First-principles data

With transition-state theory on optB88-vdW//r2SCAN+rVV10, we obtain for the reaction Ru(chd)(CO)3 → Ru(chd)(CO)2* + CO* (Ru(chd)(CO)3 = tricarbonyl(1,3-cyclohexadiene)ruthenium) at a full inhibitor layer of butanal (bound by butanal → C4H7O* + ½ H2; 3.8 per nm²) on clean Ru(0001) (1.57 nm² surface unit cell, gas-phase pressure of 10 Pa) (remark: not checked against measurements; a product has no bond to the surface, and might desorb; an unconfirmed saddle; with estimated vibrations) a log10 of the net rate per site in s⁻¹, ignoring competing reactions (150 °C) of -8.6, a log10 of the net rate per site in s⁻¹, ignoring competing reactions (250 °C) of -7.8 and a log10 of the net rate per site in s⁻¹, ignoring competing reactions (350 °C) of -8.4. With transition-state theory on optB88-vdW//r2SCAN+rVV10, we obtain for the reaction O-[C3H9Si]* + Ir(acac)3 → O-Ir(acac)2* + [C3H9Si]acac (Ir(acac)3 = tris(acetylacetonato)iridium) at a full inhibitor layer of (dimethylamino)trimethylsilane (bound by SiMe3(NMe2) + H* → SiC3H9* + C2H7N; 2.8 per nm²), less one molecule per cell, on a-SiO2 slab with 4.1 surface OH per nm² (1.45 nm² surface unit cell, gas-phase pressure of 10 Pa) (remark: not checked against measurements; a higher saddle may lie on the way; one patch of a glass that a learned potential made; the slab has a lower form; with estimated vibrations) a log10 of the net rate per site in s⁻¹, ignoring competing reactions (150 °C) of -29.6, a log10 of the net rate per site in s⁻¹, ignoring competing reactions (250 °C) of -24.8 and a log10 of the net rate per site in s⁻¹, ignoring competing reactions (350 °C) of -21.6. Calculations on the reaction Mo(NMe2)4 → Mo(NMe2)3* + NMe2* (with one of the surface's O pulled off it and onto the Mo; Mo(NMe2)4 = tetrakis(dimethylamido)molybdenum) on amorphous MoO3 with 4.1 OH/nm² (model of the native oxide on Mo) (1.46 nm² surface unit cell, gas-phase pressure of 10 Pa) with transition-state theory on optB88-vdW//r2SCAN+rVV10 (remark: r2SCAN+rVV10 missed its lab check on sticking probabilities; from a constrained structure, not a true saddle; its electronic state is in doubt; one patch of a glass that a learned potential made; other bonds change too; with estimated vibrations) yield a log10 of the net rate per site in s⁻¹, ignoring competing reactions (150 °C) of -10.9, a log10 of the net rate per site in s⁻¹, ignoring competing reactions (250 °C) of -6.4, a log10 of the net rate per site in s⁻¹, ignoring competing reactions (350 °C) of -3.4 and a log10 of the net rate per site in s⁻¹, ignoring competing reactions (450 °C) of -1.3. With transition-state theory on optB88-vdW//r2SCAN+rVV10, we obtain for the reaction RuO4 → RuO3* + O* at a full inhibitor layer of pyridine (bound by pyridine → C5H4N* + ½ H2; 4.7 per nm²), less one molecule per cell, on clean Cu(111) (1.48 nm² surface unit cell, gas-phase pressure of 10 Pa) (remark: not checked against measurements; the product can fall back, so it assumes a further step that takes 1 s; with estimated vibrations) a log10 of the net rate per site in s⁻¹, ignoring competing reactions (150 °C) of -4.1, a log10 of the net rate per site in s⁻¹, ignoring competing reactions (250 °C) of -3.2 and a log10 of the net rate per site in s⁻¹, ignoring competing reactions (350 °C) of -2.5.